With r2SCAN meta-GGA, we obtain for hexagonal AlPtHf (P-62m) (element: Al) a field gradient Vzz at Al of 0.47 10²¹ V/m², an asymmetry η of the gradient at Al of 0.89, a quadrupole coupling of ²⁷Al of 1.67 MHz and a frequency of ²⁷Al's highest NQR line of 0.45 MHz.